DFT results

formula  symmetry  case  method  C<sub>Q</sub>(⁶⁹Ga) [MHz]  Voronoi atomic spin population ρ [electrons]
wurtzite GaN  P63mc  vacancy of Ga, charge 0, spin 3/2, about C3v symmetry, nucleus: Ga with 4 N at 1.91 to 1.97 Å, 1.91 Å from the atom with the most spin, mean of 3 alike  r2SCAN on HSE06 geometries  10.5  -0.005
β-Ga<sub>2</sub>O<sub>3</sub>  -  Zn<sub>Ga</sub>, charge 0, spin 1/2, on the Ga site with 4 O at a mean 1.84 Å, about Cs symmetry, nucleus: Ga with 6 O at 1.93 to 2.14 Å, 4.7 Å from the atom with the most spin, mean of 2 alike  DD-PBE0 on HSE06 geometries  13.0  0.000
InGaZnO<sub>4</sub>  P2/m  F<sub>i</sub>, Ga and Zn ordered in rows, charge 0, spin 1/2, about Cs symmetry, nucleus: Ga with 5 O at 1.94 to 2.11 Å and 1 F at 2.03 Å, 4.26 Å from the atom with the most spin  PBEsol on HSE06 geometries  5.87  0.001